## CdGeLi2S3Se in Cm
hybrid DFT (HSE06) results
mean bond length between the Li site and its 4 nearest neighbours: 2.443 Å